First-principles data

DFT-HSE06 predicts that PbGe₉Si₂ [No. 156] has a theoretical band gap of 0.00 eV.

DFT-r2SCAN predicts that La₂PdCuGe₂ [No. 187] (ε_[11̄00] = +2.4%, uniaxial) has a lowest optical phonon at the zone centre (negative if imaginary) of 36.11 cm⁻¹.

WC predicts that ReCrB₂ [No. 38] has a density of states within about 0.2 eV of the Fermi level of 0.606 states/eV per atom and a mean Fermi velocity of 4.294 10⁵ m/s.

MACE-MPA-0 (machine-learned potential) gives Ti₅Mo₃ [No. 229] a shear modulus (Hill average) of 8.19 GPa, a Young's modulus (Hill average) of 23.94 GPa, an elastic constant C11 of 120.7 GPa, an elastic constant C12 of 98.07 GPa, an elastic constant C44 of 6.59 GPa and a Poisson's ratio (Hill average) of 0.462.

SevenNet-0+D3(BJ) (machine-learned potential) predicts that Cd4ZnS3Te2 [R3m] has a shear modulus (Hill average) of 10.67 GPa, a Young's modulus (Hill average) of 29.87 GPa, an elastic constant C11 of 64.10 GPa, an elastic constant C12 of 39.62 GPa, an elastic constant C13 of 39.52 GPa and an elastic constant C33 of 85.76 GPa.

HISS+SOC gives NaLi₂BiBr₆ [No. 148] ((0001) biaxial strain, ε = +1.5%) a theoretical smallest direct gap of 3.598 eV.

PET-OMat-S (machine-learned potential) gives Li₂AgIrCl₆ [No. 164] (remark: doubtful: the cell is unstable against strain in DFT) an elastic constant C11 of 18.12 GPa, an elastic constant C12 of 12.49 GPa, an elastic constant C13 of 3.15 GPa, an elastic constant C33 of 25.85 GPa and an elastic constant C44 of -1.27 GPa.

DFT-HSE06 gives Ca₂Nb₂O₇ [No. 12] a theoretical band gap of 5.71 eV. Experimentally, Ca2Nb2O7 (phase not stated) has a band gap of 4.3 eV (powder).

DFT-PBEsol gives RbAlO2 [I-42d] a mean electron effective mass of 0.37 electron masses.

SCAN+rVV10 predicts that MgPb₃Sn₂Te₆ [No. 12] (remark: doubtful: it includes the strain energy of another functional's geometry) has a formation energy of -0.40 eV per atom.

PET-OMat-S (machine-learned potential) predicts that Ba₂ScAsO₆ [No. 225] has a longitudinal speed of sound in a polycrystal of 6.614 km/s, a transverse speed of sound in a polycrystal of 3.916 km/s and an elastic Debye temperature of 545.0 K.

DFT-r2SCAN gives BaMgPt₂Si [No. 119] a volume of 21.1 Å³ per atom.

SevenNet-0 (machine-learned potential) gives wurtzite InSb (+4.5% [0001]/[11̄00] shear strain) an energy relative to the unstrained cell of 2.599 meV/atom and a shear stress of 0.500 GPa.

RS-DDH predicts that Ba₂CaPbTe₄ [No. 10] has a theoretical smallest direct gap of 2.659 eV.

DFT (LDA) predicts that Ga₂Al₃Sb₅ [No. 119] has a formation energy of -0.13 eV per atom.

AM05 gives Hf₂Si [No. 140] a density of states within about 0.2 eV of the Fermi level of 0.407 states/eV per atom.